With HSE, we obtain for Ru substituting for Si in CrB-type ScSi (Cmcm) (1 in 14) an average DOS within approximately ±0.4 eV of the Fermi level of 0.445 states/eV per atom.
With SOGGA11, we obtain for a neutral Bi-on-Te antisite (BiTe) (site 1 of 3) in Sn₄BiTe₅ (R3̄m, No. 166) (simulation box of 30 atoms) an average DOS within approximately ±0.4 eV of the Fermi level of 0.372 states/eV per atom.